Simulation summary

A surface Ru atom (bonded to 6 Al and 4 Ru, and to N of the adsorbate; 0.1 Å above the adsorbate-free surface's top heavy atom) beside intact adsorbed pyridine on pristine RuAl(110) (coverage 1.00 per nm²) was studied in PBEsol ΔSCF on r²SCAN+rVV10 geometries (remark: its lab check passed, but had no case like this; its calibration, in a metal, may not carry over), where its Ru 3d5/2 BE (vs. E$_{F}$, one-point calibration to experiment) equals 278.90 eV. Within PBEsol ΔSCF on r²SCAN+rVV10 geometries, a surface Ru atom (bonded to 9 Ru, and to Ta of the adsorbate; 0.1 Å above the adsorbate-free surface's top heavy atom) beside reacted Ta(NMe2)5 (split into C8H24N4Ta (on Ru) and C2H6N (on Ru)) on clean Ru(0001) (coverage 0.99 per nm²) (remark: its lab check passed, but had no case like this; other products may be lower) is found to have a Ru 3d5/2 BE (vs. E$_{F}$, one-point calibration to experiment) of 279.68 eV and an E$_{B}$(Ru 3d5/2) − E$_{B}$(substrate Ru 3d5/2) of -0.31 eV.